According to PET-OMat-S (machine-learned potential), the (100) surface plane of HfNi₂Cu (I4/mmm, #139) (3.8-Å-thick slab) has a specific surface energy of 1.99 J/m2.
According to PBEsol+SOC, the (100) surface plane of FeCo₅Ni₂ (I4/mmm, #139) (3.5-Å-thick slab) (remark: doubtful: it includes the strain energy of another functional's geometry) has a specific surface energy of 2.77 J/m2.
At the HSE06 level, the (110) surface of Y5Ag (P4/mmm) (5.0 Å film) (remark: doubtful: it includes the strain energy of another functional's geometry) shows a specific surface energy of 0.86 J/m2.
According to PET-OMat-S (machine-learned potential), the (101) surface of KRh2As2 (I4/mmm) (11.4 Å film) has a specific surface energy of 0.77 J/m2.
At the LDA level, the (110) surface plane of RuPt₃ (P4/mmm, #123) (9.7-Å-thick slab) (remark: doubtful: it includes the strain energy of another functional's geometry) shows a specific surface energy of 2.74 J/m2.
According to MS-PBEl, the (001) surface plane of Ti₆Ru₅Ir (Immm, #71) (12.9-Å-thick slab) (remark: doubtful: it includes the strain energy of another functional's geometry) has a specific surface energy of 2.69 J/m2.
According to PBEsol, the (11-20) surface of Pb3SSe2 (P-3m1) (4.3 Å film) has a specific surface energy of 0.27 J/m2.
According to PBEsol, the (001) surface plane of MgB₄ (Pnma, #62) (14.8-Å-thick slab) has a specific surface energy of 2.43 J/m2.
According to AM05, the (112̄0) surface plane of Ga₃AlPAs₃ (P3m1, #156) (4.0-Å-thick slab) (remark: doubtful: it includes the strain energy of another functional's geometry) has a specific surface energy of 0.54 J/m2.
According to LDA, the (100) surface plane of In₃GaAlSb₅ (Imm2, #44) (6.8-Å-thick slab) (remark: doubtful: it includes the strain energy of another functional's geometry) has a specific surface energy of 0.62 J/m2.
According to r2SCAN+rVV10, the (010) surface plane of Pd₂NiTe₂ (Ibam, #72) (11.3-Å-thick slab) has a specific surface energy of 0.41 J/m2.
At the HSE06 level, the (101) surface plane of V₅Cr₄Zn (P4/mmm, #123) (11.4-Å-thick slab) (remark: doubtful: it includes the strain energy of another functional's geometry) shows a specific surface energy of 3.00 J/m2.
At the HSE06 level, the (110) surface of Li2PtAl (F-43m) (6.4 Å film) (remark: doubtful: it includes the strain energy of another functional's geometry) shows a specific surface energy of 1.12 J/m2.
According to PET-OMat-S (machine-learned potential), the (101̄0) surface plane of hexagonal CdTe (11.9-Å-thick slab) has a specific surface energy of 0.17 J/m2.
At the PBEsol level, the (100) surface plane of TiCo (Pnma, #62) (5.2-Å-thick slab) shows a specific surface energy of 2.55 J/m2.
According to PBEsol, the (100) surface of Ru3Ir (Imm2) (8.1 Å film) has a specific surface energy of 3.89 J/m2.